Computed values

We ran r2SCAN meta-GGA on K4Pb3O8 (space group R-3m) and found that its density is 6.17 g/cm³ and its cohesive energy is 3.55 eV/atom. We ran r²SCAN+U on CoMnF6 (space group P312) and found that its density is 4.22 g/cm³ and its energy above competing phases is 19 meV/atom. We ran DFT (PBE) on Cs2Li3GaS4 (space group C222) and found that its density is 3.30 g/cm³, its energy above competing phases is -39 meV/atom and its cohesive energy is 3.37 eV/atom. We ran r2SCAN meta-GGA on SrNi5Ge2Si (space group Cmcm) and found that its density is 6.99 g/cm³, its cohesive energy is 4.63 eV/atom and its states at Fermi level is 0.457 per eV per atom. We ran DFT (PBE) on Li6BaNiO6 (space group R-3m) and found that its density is 4.10 g/cm³, its energy above competing phases is 76 meV/atom and its cohesive energy is 4.21 eV/atom. We ran r2SCAN meta-GGA on CdVO3 (space group Pnma) and found that its density is 5.23 g/cm³, its energy above competing phases is -2 meV/atom and its cohesive energy is 4.98 eV/atom. We ran r2SCAN meta-GGA on Rb2TlGaTe4 (space group C2/c) and found that its density is 4.88 g/cm³, its energy above competing phases is 10 meV/atom and its cohesive energy is 2.70 eV/atom. We ran r²SCAN+U on MnRuF7 (space group P3m1) and found that its density is 3.39 g/cm³ and its energy above competing phases is 57 meV/atom. When ScNi3B (space group Pm-3m) is calculated with r2SCAN meta-GGA, the density is 6.59 g/cm³, the energy above competing phases is 114 meV/atom, the cohesive energy is 5.24 eV/atom and the states at Fermi level is 0.73 per eV per atom. When ScFe4As2 (space group P4_2/mnm) is calculated with r2SCAN meta-GGA, the density is 6.85 g/cm³, the energy above competing phases is 110 meV/atom, the cohesive energy is 4.44 eV/atom and the states at Fermi level is 0.45 per eV per atom. We ran r²SCAN+rVV10 on KMg2Cd2P3 (space group R-3m) and found that its density is 3.57 g/cm³, its energy above competing phases is 38 meV/atom and its cohesive energy is 2.76 eV/atom. We ran DFT (PBE) on NaAuS (space group P4_2/ncm) and found that its density is 5.82 g/cm³, its energy above competing phases is 25 meV/atom and its cohesive energy is 3.06 eV/atom. We ran r2SCAN meta-GGA on LiVO2F2 (space group P2_1/m) and found that its density is 3.24 g/cm³, its energy above competing phases is 9 meV/atom and its cohesive energy is 5.11 eV/atom. When Li4Ni3SnO8 (space group C2/m) is calculated with r²SCAN+U, the density is 5.15 g/cm³ and the energy above competing phases is 23 meV/atom. Measurements on FeSO4 (orthorhombic) find a density of 3.65 g/cm³ (298 K). When FeSO4 (space group Pnma) is calculated with r²SCAN+U, the density is 3.53 g/cm³ and the energy above competing phases is -63 meV/atom. We ran r²SCAN+rVV10 on ordered BaSb0.5As0.5 (space group P2_12_12_1) and found that its density is 4.96 g/cm³ and its cohesive energy is 3.81 eV/atom.